{"formula": "Cs2ThH2S4", "sg": "P-1", "case": "(110) surface, 6.5 Å film", "xc": "DFT-r2SCAN", "electron affinity [eV]": 1.89}
{"formula": "ordered HfSb0.25As0.25P0.5", "sg": "P-6m2, no. 187", "xc": "DFT-HSE06", "remark": "doubtful: it includes the strain energy of another functional's geometry", "energy of formation [eV per atom]": -1.24}
{"formula": "AlMgRh2", "sg": "Fm-3m, no. 225", "xc": "DFT-HSE06", "calculated band gap [eV]": 0.00}
{"formula": "Y3Au2Zn3", "sg": "Cmcm", "xc": "DFT-r2SCAN", "volume [Å³ per atom]": 21.3}
{"formula": "AgCl6Li2Mn", "sg": "P1, no. 1", "case": "neutral Mn-on-Li antisite (site 2 of 2), 30-atom cell", "xc": "DFT-r2SCAN", "mean outward shift of the defect site's first shell of neighbours [Å]": -0.060, "largest shift of a host atom [Å]": 0.275}
{"formula": "Hg2TeBr3", "sg": "P21/c", "case": "neutral Te vacancy, 24-atom cell", "xc": "r²SCAN+D3(BJ)", "mean outward shift of the defect site's first shell of neighbours [Å]": -0.251, "largest shift of a host atom [Å]": 1.034}
{"formula": "AgCu3", "sg": "P4/mmm, no. 123", "xc": "EAM (force field)", "volume [Å³ per atom]": 13.2}
{"formula": "Ga4GeLaRhSi", "sg": "P4mm, no. 99", "xc": "DFT-HSE06", "energy of formation [eV per atom]": -0.60}
{"formula": "As2BaRuTa", "sg": "I-4m2, no. 119", "case": "Ge at the As position, 1 in 10", "xc": "PET-OMAD-S (machine-learned potential)", "substitution energy [eV]": 0.71}
{"formula": "MoTe4Ti", "sg": "P-3m1, no. 164", "case": "Se at the Te position (site 1 of 4), 1 in 24", "xc": "rev-vdW-DF2", "substitution energy [eV]": -0.72}
{"formula": "ordered ScTe0.5Se0.5", "sg": "P-6m2, no. 187", "case": "(11-20) slab, 3.9 Å film", "xc": "DFT-HSE06", "calculated band gap [eV]": 0.00}
{"formula": "As6BGa5", "sg": "Pm, no. 6", "xc": "DFT (LDA)", "energy of formation [eV per atom]": -0.18}
{"formula": "CuPd9Zn2", "sg": "P4/mmm, no. 123", "case": "Al at the Zn position, 1 in 8", "xc": "optB88-vdW", "density of states within about 0.4 eV of the Fermi level [states/eV per atom]": 0.835}
{"formula": "Ga2Pt3ZnZr3", "sg": "Amm2, no. 38", "xc": "PET-MAD-S 1.6 (machine-learned potential)", "volume [Å³ per atom]": 17.5}
{"formula": "SrSe3", "sg": "P-421m", "xc": "DFT-r2SCAN", "hole mass (harmonic mean over directions) [m_e]": 1.231, "median energy of the optical transitions [eV]": 4.324}
{"formula": "Al3CuRh", "sg": "P3m1, no. 156", "xc": "HSE12s", "density of states within about 0.4 eV of the Fermi level [states/eV per atom]": 0.207}
{"formula": "Ba2InMg6", "sg": "C2/m, no. 12", "case": "(100) slab, 21.2 Å film", "xc": "DFT-HSE06", "remark": "doubtful", "density of states within about 0.2 eV of the Fermi level [states/eV per atom]": 0.499}
{"formula": "C3OSc8Se4", "sg": "R-3m, no. 166", "case": "neutral Sc vacancy (next to 2 C and 1 O), 32-atom cell", "xc": "r²SCAN+SOC", "density of states within about 0.4 eV of the Fermi level [states/eV per atom]": 0.134}
{"formula": "Ti4NbAl5", "sg": "Cm", "xc": "DFT-r2SCAN", "lattice constant a [Å]": 17.52, "lattice constant b [Å]": 2.896, "lattice constant c [Å]": 6.678}
{"formula": "AgGaSTe", "sg": "Cc, no. 9", "xc": "DFT-HSE06", "lattice constant a [Å]": 8.594, "lattice constant b [Å]": 8.614, "lattice constant c [Å]": 6.923, "density [g/cm³]": 5.386, "mean distance to the nearest neighbour [Å]": 2.454, "β of the conventional cell [°]": 125.8}
{"formula": "ordered PbS0.4Se0.2Te0.4", "sg": "C2/m, no. 12", "xc": "DFT-PBEsol", "remark": "without LO-TO splitting", "top optical phonon [cm⁻¹]": 182}
{"formula": "C2NTi3", "sg": "C2/m, no. 12", "case": "Zr at the Ti position (site 2 of 2), 1 in 15", "xc": "DFT-r2SCAN", "density of states within about 0.4 eV of the Fermi level [states/eV per atom]": 0.253}
{"formula": "AgBaCuS2", "sg": "Cmme, no. 67", "xc": "r²SCAN+SOC", "volume [Å³ per atom]": 22.0}
{"formula": "MgPd2Ga", "sg": "P63/mmc", "xc": "DFT-PBEsol", "density of states within about 0.4 eV of the Fermi level [states/eV per atom]": 0.396}